Crystal  Symmetry  System  Theory  Ionization potential (IP) [eV]
InGaNAs (11-20) surface  P3m1  film thickness 5.6 Å  optB86b-vdW  5.24
ScY2AlO6 (11-20) surface  P-6m2  film thickness 7.1 Å  r2SCAN+D3(BJ)  5.31
GeSiO4 (100) surface  P-42_1m  film thickness 6.5 Å  PBE0@PBE  10.26
GaAl3N4  P3m1  (11-20) surface, 7.8 Å film  DFT (PBEsol)  5.71
MgZnO2 (100) surface  Pmn2_1  film thickness 9.9 Å  PBE0@PBE  7.64
theta-Al2O3 (100) surface  C2/m  film thickness 11.6 Å  DFT (PBE)  6.93
Be3HgS2Se2 (11-20) surface  R3m  film thickness 3.6 Å  DFT (PBE)  6.28
In3PAsSb (010) surface  Cm  film thickness 8.7 Å  DFT (LDA)  5.02